First-principles data

breithauptite (nickel antimonide), (10-10) slab, thickness t = 13.7 Å by r²SCAN -> electronic density of states near the Fermi level (within about 0.2 eV) 0.591 states/eV per atom
PtPdSi4 (R-3m), (11-20) surface, 8.7 Å film by PBE -> electronic density of states near the Fermi level (within about 0.2 eV) 0.431 states/eV per atom
SrCu2Sb2 (P4/nmm), (100) surface, 4.5 Å film by r²SCAN -> electronic density of states near the Fermi level (within about 0.2 eV) 0.361 states/eV per atom
Al2 Ge2 La1 (P-3m1, #164) by PW91+SOC -> electronic density of states near the Fermi level (within about 0.2 eV) 0.381 states/eV per atom
Ag1 As1 Fe1 (P4/nmm, #129), (001) slab, thickness t = 18.0 Å by PBE (remark: doubtful) -> electronic density of states near the Fermi level (within about 0.2 eV) 0.472 states/eV per atom
ordered TaAs0.5P0.5 (Imm2, #44), (010) slab, thickness t = 5.1 Å by PBE -> electronic density of states near the Fermi level (within about 0.2 eV) 0.824 states/eV per atom
cobalt monosilicide (CoSi), thin film exposing the (110) face, about 10 Å thick, with nickel in place of the outermost cobalt by PBE -> electronic density of states near the Fermi level (within about 0.2 eV) 0.668 states/eV per atom, degree of spin polarisation around E_F -29.81 %, largest atomic spin magnetic moment 0.581 Bohr magnetons
Au, (311) film, about 12 Å thick, with Co for the outermost Au by PBE -> electronic density of states near the Fermi level (within about 0.2 eV) 0.902 states/eV per atom, degree of spin polarisation around E_F -64.74 %, largest atomic spin magnetic moment 2.006 Bohr magnetons